Computed values

In4Hf3O12 (space group R3) by DFT (PBE) → cell volume per atom 12.6 Å3/atom
Sr2CuH6 (space group No. 225) by r2SCAN meta-GGA → ρ 3.95 g/cm3, formation energy with respect to competing phases 90 meV per atom, cohesive energy (E_coh) 2.75 eV atom⁻¹, total DOS at the Fermi energy 0.21 per eV per atom
CaCeV2O8 (space group No. 119) by r2SCAN meta-GGA → cell volume per atom 13.7 Å3/atom
Li2HgO2 (space group Fddd) by HSE06 hybrid DFT → calculated energy band gap 3.84 eV
BaSi3P2Se4 (space group C2) by HSE06 hybrid DFT → calculated energy band gap 2.54 eV
tetragonal Sr2FeMoO6 (space group No. 87), double counting: following, kelvin: 600 by PBEsol+DMFT at 600 K, paramagnetic → calculated energy gap of the paramagnetic state from dynamical mean-field theory 0.0 eV, largest persistent on-site moment along one axis in the paramagnetic DMFT solution 4.7 μ_B, largest instantaneous local magnetic moment along one axis from DMFT 4.72 μ_B [experimental value: Sr2FeMoO6 (tetragonal double perovskite, I4/m): band gap = 0 eV (metallic, no gap)]
ZrGeTe3 (space group No. 62) by HSE06 hybrid DFT → calculated energy band gap 0.41 eV
Rb2Ge2O3 (space group No. 166) by r2SCAN+rVV10 → ΔEf -1.60 eV atom⁻¹
Hg3(AsO4)I (space group R3) by HSE06+D3 → cell volume per atom 17.6 Å3/atom
Tl2CdHfSe4 (space group No. 121) by DD-r2SCANH with spin-orbit coupling → calculated energy band gap 1.81 eV
ordered LuOI0.5Br0.5 (space group No. 51) by HSEsol → cell volume per atom 22.0 Å3/atom
LiBPO4F (space group No. 4) by r2SCAN meta-GGA → ρ 2.51 g/cm3
KCr2P2 (space group No. 139) by r2SCAN+rVV10 → net magnetic moment μ 0.00 μ_B/atom
Rb3KO2 (space group R3m) by HSE06 hybrid DFT → net magnetic moment μ 0.00 μ_B/atom
Li2AgLuCl6 (space group No. 12) by r2SCAN meta-GGA → calculated energy band gap 4.03 eV
geikielite (MgTiO3) (space group No. 148) by HSE06 hybrid DFT → calculated Eg (direct) 5.34 eV [experimental value: band gap = 3.7 eV (298 K)]